Calculations on C5H10N2F2 (C2/c) with derived from diffusion Monte Carlo on cohesion (with LDA's fixed nodes) and from the RPA on formation and cohesion (on r2SCAN's orbitals) yield a cohesive-energy deficit in the random-phase approximation (RPA) of 0.25 eV per atom.

With derived from diffusion Monte Carlo on cohesion (with LDA's fixed nodes) and from the RPA on formation and cohesion (on r2SCAN's orbitals), we obtain for SiSeS (Ima2, #46) a cohesive-energy deficit in the random-phase approximation (RPA) of 0.21 eV per atom.

Calculations on LiSrP (P63/mmc) with derived from diffusion Monte Carlo on cohesion (with LDA's fixed nodes) and from the RPA on formation and cohesion (on r2SCAN's orbitals) yield a cohesive-energy deficit in the random-phase approximation (RPA) of 0.12 eV per atom.

Calculations on barium trisulfide (P4̄2₁m, #113) with derived from diffusion Monte Carlo on cohesion (with LDA's fixed nodes) and from the RPA on formation and cohesion (on r2SCAN's orbitals) yield a cohesive-energy deficit in the random-phase approximation (RPA) of 0.18 eV per atom.

Calculations on SbI₃Br₂Cl₆ (P1̄, #2) with derived from diffusion Monte Carlo on cohesion (with LDA's fixed nodes) and from the RPA on formation and cohesion (on r2SCAN's orbitals) yield a cohesive-energy deficit in the random-phase approximation (RPA) of 0.20 eV per atom.

Calculations on LiB₆C (Amm2, #38) with derived from diffusion Monte Carlo on cohesion (with LDA's fixed nodes) and from the RPA on formation and cohesion (on r2SCAN's orbitals) yield a cohesive-energy deficit in the random-phase approximation (RPA) of 0.40 eV per atom.

With derived from diffusion Monte Carlo on cohesion (with LDA's fixed nodes) and from the RPA on formation and cohesion (on r2SCAN's orbitals), we obtain for anti-Ruddlesden–Popper Ca₄As₂O a cohesive-energy deficit in the random-phase approximation (RPA) of 0.22 eV per atom.

Calculations on cyclododecasulfur (sulfur) with derived from diffusion Monte Carlo on cohesion (with LDA's fixed nodes) and from the RPA on formation and cohesion (on r2SCAN's orbitals) yield a cohesive-energy deficit in the random-phase approximation (RPA) of 0.16 eV per atom.

With derived from diffusion Monte Carlo on cohesion (with LDA's fixed nodes) and from the RPA on formation and cohesion (on r2SCAN's orbitals), we obtain for SrCa₂P₂ (P3̄m1, #164) a cohesive-energy deficit in the random-phase approximation (RPA) of 0.16 eV per atom.

Calculations on Mg₃TeSe₂ (Cc, #9) with derived from diffusion Monte Carlo on cohesion (with LDA's fixed nodes) and from the RPA on formation and cohesion (on r2SCAN's orbitals) yield a cohesive-energy deficit in the random-phase approximation (RPA) of 0.22 eV per atom.

Calculations on B3 beryllium selenide with derived from diffusion Monte Carlo on cohesion (with LDA's fixed nodes) and from the RPA on formation and cohesion (on r2SCAN's orbitals) yield a cohesive-energy deficit in the random-phase approximation (RPA) of 0.16 eV per atom.

With derived from diffusion Monte Carlo on cohesion (with LDA's fixed nodes) and from the RPA on formation and cohesion (on r2SCAN's orbitals), we obtain for Al4CO4 (Cmc21) a cohesive-energy deficit in the random-phase approximation (RPA) of 0.28 eV per atom.